Simulation summary

amorphous SiO₂ with a surface OH density of 4.1 nm⁻², band of the Si-O stretch of OH bonded to Si (mixed with the bend of OH bonded to Si; the higher in wavenumber of 2 such; one mode per cell) at the reacting site before the step O-H* + O-Ru(C5H5)* → (O)2Ru* + CpH (earlier: RuCp2 binds at O-H and loses Cp as CpH), in-plane cell area of 1.5 nm²
functional: rev-vdW-DF2
remark: not checked against measurements; one small patch, and a learned potential made the glass
infrared intensity (per cell, field normal to the surface): 33 km/mol